Simulation summary

HSE06 run on rhombohedral RbNbO3 (R3m) finished: magnetization M = 0.00 μB per atom
r²SCAN+rVV10 run on orthorhombic Rb2Ni3S4 (Fmmm) finished: formation energy = -0.88 eV per atom